First-principles data

[kinetic Monte Carlo on BEEF-vdW (VASP)] oxygen on a monolayer of Pt on Ir(111), after 100 L of O2 at 300 K: oxygen coverage = 0.00 ML
[kinetic Monte Carlo on PET-MAD (a learned potential)] oxygen on Mo(110), after 30 L of O2 at 300 K: oxygen coverage = 0.76 ML
[kinetic Monte Carlo on PET-MAD (a learned potential)] monolayer Pt/Ru(0001) surface with oxygen adsorbed from 3 L of O2 at 400 K: oxygen coverage = 0.40 ML
[kinetic Monte Carlo on r2SCAN (VASP)] O/V(110) after exposure to 1000 L of O2 at 250 K: oxygen coverage = 1 ML